Simulation summary

Formula & Symmetry & System & Method & Result \\
\hline
ZrTi2NiSi4 & Pm & neutral Ni vacancy, 32-atom cell & HISS+SOC & D(E) averaged from about 0.4 eV below to about 0.4 eV above EF 0.346 states/eV per atom \\
Ir2CoNi & I-4m2 & - & DFT (r2SCAN) & cell volume per atom 12 A^3/atom \\
Zn₂GeSiN₄ & Pm & neutral Si_Ge defect, cell size N_atoms = 32 & optB88-vdW & calculated largest eigenvalue gap in the neighborhood of the Fermi level 0.966 eV; calculated E_gap (HOMO-LUMO) 0.966 eV \\
InCd₃ScO₆ & R3m & - & DD-RSH-CAM & calculated largest eigenvalue gap in the neighborhood of the Fermi level 2.629 eV; calculated E_gap (HOMO-LUMO) 2.629 eV \\
SnSc₄C₂Se & P-6m2 & neutral Sn_Se defect, cell size N_atoms = 32 & vdW-DF-cx & D(E) averaged from about 0.4 eV below to about 0.4 eV above EF 0.309 states/eV per atom \\
Ga₃Ni₂Mn & P4/mmm & (110) surface, thickness t = 7.7 Å & DFT (PBEsol) & work function φ 4.7 eV \\
ZrNbMoN3 & P-3m1 & Ti substituting for Mo, 1 in 8 & DFT (r2SCAN) & substitution energy E_sub -3.7 eV \\
VTi₄ZrN₆ & P1 & neutral v_Ti defect (site 4 of 4), cell size N_atoms = 36 & r²SCAN+SOC & D(E) averaged from about 0.4 eV below to about 0.4 eV above EF 0.336 states/eV per atom \\